C_Si near the SiO2/4H-SiC polar-face interfaces (model 3) (4H-SiC(0001)/a-SiO2, Si face, interface 1, 4.7 Å into a-SiO2, site coordinated by 4 O) was studied in r2SCAN (remark: one site in one model; shallow levels aren't counted), where its charge state stable throughout the bandgap of 4H-SiC equals 0.00 e.